Task: estimate the r2SCAN result for HfZrNi2GaSb (Fdd2).
Answer: average volume per atom 17.8 Å³ per atom

Task: estimate the PBEsol result for a (110)-oriented surface of CuCo2Ti3 (P4/mmm) (8.3 Å thick film).
Answer: E_vac − EF 4.04 eV